Calculations on the (001) surface of Ni2CuSn in Cmcm (6.5 Å film) with DFT-PBE yield a mean distance to the nearest neighbour of 2.571 Å, a distance between the film's outermost nuclei of 4.698 Å and a shortest distance between two atoms of 2.513 Å. Calculations on the (11-20) surface of RuIrSi4 in R-3m (7.6 Å film) with DFT-PBEsol yield a mean distance to the nearest neighbour of 2.397 Å, a distance between the film's outermost nuclei of 6.120 Å and a shortest distance between two atoms of 2.360 Å. Calculations on the (100) surface of FeB-type TiSi in Pnma (13.1 Å film) with DFT-PBE yield a mean distance to the nearest neighbour of 2.469 Å, a distance between the film's outermost nuclei of 11.41 Å and a shortest distance between two atoms of 2.382 Å. With PBE+D3(BJ), we obtain for a two-dimensional crystal of monoclinic InAlS3 in #8 (1 monolayer) a mean distance to the nearest neighbour of 2.397 Å, a height between the outermost atoms of 5.914 Å, a lattice constant a of 3.668 Å and a lattice constant b of 6.301 Å. Calculations on Mo(111) (5.4 Å thick film) with DFT-PBEsol yield a mean distance to the nearest neighbour of 2.509 Å, a distance between the film's outermost nuclei of 3.939 Å and a shortest distance between two atoms of 2.484 Å. With DFT-PBE, we obtain for monoclinic Ga3AlP2As2(010) in #8 (6.0 Å thick film) a mean distance to the nearest neighbour of 2.392 Å, a distance between the film's outermost nuclei of 4.571 Å and a shortest distance between two atoms of 2.344 Å. With PBE+D3(BJ), we obtain for a two-dimensional crystal of trigonal MoSeTe in #164 (5-layer slab) a mean distance to the nearest neighbour of 2.598 Å, a height between the outermost atoms of 30.00 Å and a mean spacing of the layers of 6.626 Å. With DFT-PBE, we obtain for tetragonal CaN2(100) in #139 (7.2 Å thick film) a mean distance to the nearest neighbour of 1.624 Å, a distance between the film's outermost nuclei of 5.598 Å and a shortest distance between two atoms of 1.199 Å.